DFT results

With GGA-PBEsol, we obtain for Ca2Pd3Ag (R-3m) an average DOS within approximately ±0.4 eV of the Fermi level of 0.422 states/eV per atom, a polycrystalline shear modulus in the Voigt-Reuss-Hill approximation of 40.91 GPa, a Young's modulus (Voigt–Reuss–Hill average) of 107.8 GPa, a c11 of 160.5 GPa, a c12 of 68.26 GPa and a c13 of 64.73 GPa.
With PET-OMat-S (machine-learned potential), we obtain for tetragonal FeGe₂RuSr (I-4m2) a volume per atom of 19.0 A^3/atom.
Calculations on the (010) surface of Sc5PS4 (Immm) (10.3 Å film) with optB88-vdW yield an average DOS within approximately ±0.2 eV of the Fermi level of 0.631 states/eV per atom.
Calculations on the orthorhombic CuV₃ (010) surface (Cmmm) (film thickness 9.7 Å) with r2SCAN+D3(BJ) yield a surface energy per unit area of 3.05 J/m2.
Calculations on the trigonal Na₆OTe₂ (10-10) surface (P-3m1) (film thickness 5.9 Å) with GGA-PBEsol yield a surface energy per unit area of 0.43 J/m2.
Calculations on a Pb dopant on a Ga site (Pb(Ga)) in cubic Ga₂La₅Ru₃ (I2₁3) (1/8 substitution) with HSE (remark: doubtful) yield a substitution energy E_sub of 0.37 eV.
Calculations on the cubic AgAuMgTi (110) surface (F-43m) (film thickness 4.6 Å) with r²SCAN yield a vacuum work function of 4.16 eV.
Calculations on Cd3Zn2Se3Te2 (Cm) with revPBE0 yield a computed electronic band gap of 2.04 eV.